First-principles data

compound & case & method & remark & favored charge state at E_F = E_V of orthorhombic HfO₂ [e] & stable charge state with the Fermi level at the CBM of orthorhombic HfO₂ [e] \\
\hline
O-vacancy defect near the HfO₂(100) (orthorhombic)/SiO₂ (amorphous) interface & d = 1.9 Å from interface 1 into a-SiO₂, local coordination 2 × Si & TASK & one site in one model; shallow levels aren't counted; the defect moves or rebonds away from this site & 2 & 0.00 \\